At the RPBE level, MoTaS3Se (space group P3m1) (uniaxially strained by -2% along [1-100]) shows a density of states within about 0.2 eV of the Fermi level of 0.419 states/eV per atom. According to rSCAN, K6CSe (space group R-3m) has a density of states within about 0.2 eV of the Fermi level of 0.756 states/eV per atom. According to DFT (r2SCAN), Ti2Nb3N5 (space group P-6m2) (+1.6% biaxial strain in the (0001) plane) has a density of states within about 0.2 eV of the Fermi level of 0.499 states/eV per atom, an energy relative to the unstrained cell of 11.28 meV/atom and a mean in-plane stress, positive in tension of 10.55 GPa. At the DFT (PBEsol) level, Cu3Au-type CdPt3 shows a density of states within about 0.2 eV of the Fermi level of 0.982 states/eV per atom, a shear modulus (Hill average) of 63.99 GPa, a Young's modulus (Hill average) of 175.4 GPa, an elastic constant C11 of 278.7 GPa, an elastic constant C12 of 198.5 GPa and an elastic constant C44 of 87.58 GPa. According to DFT (PBE), hcp Sc (space group P63/mmc) has a density of states within about 0.2 eV of the Fermi level of 2.018 states/eV per atom. According to DFT (PBE), V2Se5 (space group Cmmm) (remark: doubtful) has a density of states within about 0.2 eV of the Fermi level of 0.470 states/eV per atom and a spin polarisation near the Fermi level of 2.53 %. In the lab, TaC (B1, Fm-3m) shows a shear modulus of 220 GPa (300 K). In the lab, TaC (Fm-3m) shows a Young's modulus of 550 GPa. According to DFT (PBE), tantalum monocarbide (TaC) (space group F-43m) has a density of states within about 0.2 eV of the Fermi level of 0.365 states/eV per atom, a mean Fermi velocity of 6.839 10⁵ m/s, a shear modulus (Hill average) of 80.24 GPa, a Young's modulus (Hill average) of 215.0 GPa, an elastic constant C11 of 321.8 GPa and an elastic constant C12 of 174.5 GPa. At the DFT (PBE) level, CrNbGe (space group P-62m) shows a density of states within about 0.2 eV of the Fermi level of 0.562 states/eV per atom. At the DFT (PBE) level, Zn6MoV (space group P4/mmm) ((100) plane strained biaxially by +0.8%) shows a density of states within about 0.2 eV of the Fermi level of 0.313 states/eV per atom. At the DFT (PBEsol) level, MnP-type chromium monophosphide shows a density of states within about 0.2 eV of the Fermi level of 0.817 states/eV per atom, a shear modulus (Hill average) of 149.8 GPa and a Young's modulus (Hill average) of 366.7 GPa. According to AM05, GaAl (space group Cm) has a density of states within about 0.2 eV of the Fermi level of 0.383 states/eV per atom. At the DFT (LDA) level, B2 YMg (space group Pm-3m) shows a density of states within about 0.2 eV of the Fermi level of 1.289 states/eV per atom, a mean Fermi velocity of 2.794 10⁵ m/s, a Drude plasma energy (mean over directions) of 3.732 eV and a resistivity times mean free path, ρλ (mean over directions) of 11.31 10⁻¹⁶ Ω m². According to WC, AlWMo (space group Imm2) (at 8 GPa) has a density of states within about 0.2 eV of the Fermi level of 0.623 states/eV per atom and a mean Fermi velocity of 4.962 10⁵ m/s. At the DFT (PBE) level, zirconium mononitride (ZrN) (space group Fm-3m) (constrained to the TiN lattice) shows a density of states within about 0.2 eV of the Fermi level of 0.259 states/eV per atom and a mean Fermi velocity of 12.29 10⁵ m/s. At the DFT (r2SCAN) level, WZrS4 (space group P-6m2) ((0001) plane strained biaxially by +2%, remaining dimensions unchanged) (remark: doubtful: the average over energy may be far from the value at the Fermi level itself, and can even change the other way) shows a density of states within about 0.2 eV of the Fermi level of 0.177 states/eV per atom. According to DFT (LDA), GeSi4C (space group P3m1) ((0001) plane strained biaxially by +2%, remaining dimensions unchanged) has a density of states within about 0.2 eV of the Fermi level of 0.107 states/eV per atom. According to DFT (PBEsol), a sheet of Ta2PdS6 has a density of states within about 0.2 eV of the Fermi level of 0.158 states/eV per atom. At the DFT (LDA) level, VNb2N3 (space group P-3m1) shows a density of states within about 0.2 eV of the Fermi level of 0.602 states/eV per atom. In experiments on FeNi3 (Cu3Au type (L1_2), Pm-3m), the ordered moment is 2.97 μB (for Fe, 298 K, neutron diffraction and magnetization). According to DFT (PBE), FeNi3 (space group I4/mmm) has a density of states within about 0.2 eV of the Fermi level of 1.012 states/eV per atom, a mean Fermi velocity of 2.378 10⁵ m/s, a spin polarisation near the Fermi level of -68.39 %, a largest spin moment on one atom of 2.837 μB and an energy relative to the Pmmn structure of -1.53 meV/atom. According to revPBE, TiAl3O6 (space group R3) has a density of states within about 0.2 eV of the Fermi level of 0.425 states/eV per atom, a spin polarisation near the Fermi level of 100 % and a largest spin moment on one atom of 0.775 μB. According to DFT (LDA), Pb2Sn3Si (space group P3m1) has a density of states within about 0.2 eV of the Fermi level of 0.105 states/eV per atom. At the AM05 level, MnCo3Ni (space group R3m) (at 6 GPa) shows a density of states within about 0.2 eV of the Fermi level of 1.367 states/eV per atom, a spin polarisation near the Fermi level of -18.35 % and a largest spin moment on one atom of 1.493 μB. According to DFT (PBEsol), Ga8ScSr (space group C2/m) (remark: doubtful) has a density of states within about 0.2 eV of the Fermi level of 0.398 states/eV per atom. At the DFT (LDA) level, Zn2AuHf3 (space group P-3m1) (uniaxially strained by +3% along [0001]) shows a density of states within about 0.2 eV of the Fermi level of 0.897 states/eV per atom.